DFT results

## clean (1̄11) face of HfO₂ in the monoclinic phase, C atom (in C3H9OSi; bonded to 3 H and Si; C-Si 1.88 Å) of reacted SiMe3(OH) (split into C3H9OSi (on Hf) and H (on O)), 0.76 nm⁻² coverage
r2SCAN on r2SCAN+rVV10 geometries results
remark: other products may be lower
Bader atomic charge q(C) in the electronic ground state: -0.75 e
final-state partial charge on C from Bader analysis, including the charge of the core hole: -1.41 e
change in adsorbate Bader electron population from the ground state to the core-hole state (overestimates electron transfer): 0.14

## 4H-CSi, Be replacing Si paired with Ga replacing Si, 4H structure, charge state -1, at the silicon site coordinated by 4 carbon atoms at 1.89 to 1.90 Å
DFT (r2SCAN) results
remark: the ground state's spin is unsure
net Bader charge of one carbon atom located 1.3 Å from the centre of the defect: -2.28 e
average Bader charge of 2 C atoms 2.4 Å from the defect center (lower-valued of 2 types at that distance): -2.78 e
C Bader charge averaged over 2 atoms of the type with the higher signed value among 2 types 2.4 Å from the defect center: -2.53 e
average net Bader charge of 2 silicon atoms at a distance of 2.6 Å from the defect centre: 2.77 e
net Bader charge of one silicon atom located 2.8 Å from the centre of the defect: 2.78 e
net Bader charge of one silicon atom located 3.3 Å from the centre of the defect: 2.78 e

## bare cubic TaN(100), distorted, C atom (in CF2; bonded to 2 F, and to 2 Ta of the surface) of reacted CF3 (split into CF2 (on Ta) and F (on Ta)), coverage 0.65 per nm²
r2SCAN on r2SCAN+rVV10 geometries results
remark: the thin slab distorts; the surface is metastable, as it has a lower form; other products may be lower
Bader atomic charge q(C) in the electronic ground state: 0.49 e
final-state partial charge on C from Bader analysis, including the charge of the core hole: 0.04 e
change in adsorbate Bader electron population from the ground state to the core-hole state (overestimates electron transfer): 0.85